Calculated properties

When Al<sub>4</sub>C<sub>3</sub>(0001) (R-3m) covered by MgRh<sub>2</sub>O<sub>4</sub>(111) (Fd-3m) is calculated with r²SCAN+rVV10, the work of separation is 2.29 J m⁻², the shortest distance across the interface is 1.87 angstrom and the interface dipole is -1.29 eV. We ran r²SCAN+rVV10 on BaSnO<sub>3</sub>(100) (Pm-3m) covered by CuGaO<sub>2</sub>(01-12) (R-3m) and found that its work of separation is 1.77 J m⁻², its shortest distance across the interface is 2.02 angstrom and its interface dipole is 1.07 eV. We ran r²SCAN+rVV10 on GaP(111)B (F-43m) covered by YI<sub>3</sub>(0001) (R-3) and found that its work of separation is 0.230 J m⁻², its shortest distance across the interface is 2.94 angstrom and its interface dipole is -0.861 eV. When Pnma CaSc2O4(001) on Pa-3 MgSe2(110), fit 2 is calculated with r²SCAN+rVV10, the work of separation is 0.766 J m⁻², the shortest distance across the interface is 1.97 angstrom and the interface dipole is -0.712 eV. When Sr<sub>3</sub>Sn<sub>2</sub>O<sub>7</sub>(100) (Cmcm) covered by OsP<sub>2</sub>(101) (Pnnm), lattice match 2 is calculated with r²SCAN+rVV10, the work of separation is 0.827 J m⁻², the shortest distance across the interface is 1.78 angstrom and the interface dipole is 3.99 eV. When BaTiO<sub>3</sub>(100) (P4mm) covered by YSi(001) (Cmcm) is calculated with r²SCAN+rVV10 (remark: this method failed a lab check: work of separation), the work of separation is 1.90 J m⁻². When Im-3m Li(110) on Fm-3m ScSe(100), fit 2 is calculated with r²SCAN+rVV10, the work of separation is 0.886 J m⁻², the shortest distance across the interface is 2.45 angstrom and the work function of Li minus that of ScSe is 0.217 eV. When Nd<sub>2</sub>O<sub>2</sub>Te(102) (I4/mmm) covered by NaCl(100) (Fm-3m) is calculated with r²SCAN+rVV10, the work of separation is 0.687 J m⁻², the shortest distance across the interface is 2.33 angstrom and the interface dipole is -0.296 eV. We ran r²SCAN+rVV10 on PbTiO<sub>3</sub>(210) (P4mm) covered by Al(100) (Fm-3m), lattice match 3 (remark: this method failed a lab check: work of separation) and found that its work of separation is 1.50 J m⁻². We ran r²SCAN+rVV10 on Pbam Bi2Al4O9(010) on P42/mnm CoF2(100) and found that its work of separation is 0.629 J m⁻², its shortest distance across the interface is 1.98 angstrom and its interface dipole is -2.13 eV. When Pm-3m NdZn(110) on Pm-3m AuZn(110) is calculated with r²SCAN+rVV10, the work of separation is 2.37 J m⁻², the shortest distance across the interface is 2.54 angstrom and the work function of NdZn minus that of AuZn is -1.55 eV. We ran r²SCAN+rVV10 on Au(100) (Fm-3m) covered by YPt<sub>2</sub>(100) (Fd-3m), lattice match 3 and found that its work of separation is 3.27 J m⁻², its shortest distance across the interface is 2.74 angstrom and its work function of YPt<sub>2</sub> minus that of Au is -2.05 eV. When ZnGeP<sub>2</sub>(110) (I-42d) covered by CuGaS<sub>2</sub>(110) (I-42d) is calculated with r²SCAN+rVV10, the work of separation is 1.69 J m⁻², the shortest distance across the interface is 2.23 angstrom and the interface dipole is 0.00885 eV. When Ra(110) (Im-3m) covered by HfH<sub>2</sub>(101) (I4/mmm) is calculated with r²SCAN+rVV10, the work of separation is 1.02 J m⁻², the shortest distance across the interface is 2.74 angstrom and the work function of HfH<sub>2</sub> minus that of Ra is 1.41 eV. When Ti<sub>2</sub>InN(0001) (P6<sub>3</sub>/mmc) covered by Sn(110) (I4<sub>1</sub>/amd) is calculated with r²SCAN+rVV10, the work of separation is 3.10 J m⁻², the shortest distance across the interface is 2.75 angstrom and the work function of Sn minus that of Ti<sub>2</sub>InN is -0.333 eV. We ran r²SCAN+rVV10 on W(111) (Im-3m) covered by HfTe<sub>2</sub>(0001) (P-3m1) and found that its work of separation is 1.54 J m⁻², its shortest distance across the interface is 2.60 angstrom and its work function of HfTe<sub>2</sub> minus that of W is 0.530 eV. When LaP(100) (Fm-3m) covered by GdInO<sub>3</sub>(10-10) (P6<sub>3</sub>cm) is calculated with r²SCAN+rVV10, the work of separation is 2.05 J m⁻², the shortest distance across the interface is 2.36 angstrom and the interface dipole is -0.699 eV. When SnO(001) (P4/nmm) covered by LiOH(001) (P4/nmm) is calculated with r²SCAN+rVV10, the work of separation is 0.177 J m⁻², the shortest distance across the interface is 2.71 angstrom and the interface dipole is -0.205 eV. We ran r²SCAN+rVV10 on AlAs(111)A (F-43m) covered by MoS<sub>2</sub>(0001) (P6<sub>3</sub>/mmc), lattice match 2 and found that its work of separation is 0.356 J m⁻², its shortest distance across the interface is 3.19 angstrom and its interface dipole is -0.0367 eV. When PbClF(001) (P4/nmm) covered by InGaP<sub>2</sub>(001) (P-4m2) [zincblende (100)] is calculated with r²SCAN+rVV10, the work of separation is 0.567 J m⁻², the shortest distance across the interface is 2.73 angstrom and the interface dipole is 0.00528 eV. We ran r²SCAN+rVV10 on CaMg<sub>2</sub>N<sub>2</sub>(10-11) (P-3m1) covered by ScGe<sub>2</sub>(010) (Cmcm) (remark: this method failed a lab check: work of separation) and found that its work of separation is 1.23 J m⁻². When TiSi<sub>2</sub>(010) (Fddd) covered by Zr<sub>3</sub>Al<sub>3</sub>C<sub>5</sub>(0001) (P6<sub>3</sub>/mmc), lattice match 2 is calculated with r²SCAN+rVV10, the work of separation is 2.35 J m⁻², the shortest distance across the interface is 2.42 angstrom and the work function of Zr<sub>3</sub>Al<sub>3</sub>C<sub>5</sub> minus that of TiSi<sub>2</sub> is -0.887 eV. We ran r²SCAN+rVV10 on AlSb(110) (F-43m) covered by AgAlS<sub>2</sub>(101) (I-42d) and found that its work of separation is 0.880 J m⁻², its shortest distance across the interface is 2.29 angstrom and its interface dipole is 0.221 eV. When C(100) (Fd-3m) covered by KNiF<sub>3</sub>(100) (Pm-3m) is calculated with r²SCAN+rVV10, the work of separation is 1.54 J m⁻² and the shortest distance across the interface is 1.45 angstrom.